Simulation summary

The reaction O-H* + MoCp2H2 → O-MoH(C5H5)2* + H2 (MoCp2H2 = bis(cyclopentadienyl)dihydridomolybdenum) at a full inhibitor layer of bis(dimethylamino)dimethylsilane (bound by SiMe2(NMe2)2 + H* → SiC4H12N* + C2H7N; 2.1 per nm²) on amorphous SiO2 surface with an OH density of 4.1 nm⁻² (cell footprint 1.45 nm², gas pressure set to 10 Pa) was studied in transition-state theory on rev-vdW-DF2//r2SCAN+rVV10 (remark: not checked against measurements; a spectator ligand has slipped on or left its metal; an unconfirmed saddle; one patch of a glass that a learned potential made; the slab has a lower form; with estimated vibrations), where its Ea(from adsorbed state, 250 °C) in the Arrhenius rate law equals 3.03 eV, its log10 of the forward rate constant from the adsorbed state (s⁻¹) at 250 °C equals -16.4, its log10 kr (reverse reaction, kr in s⁻¹) at 250 °C equals -7.1 and its log10 of the reaction probability per impingement at T = 250 °C equals -27.2.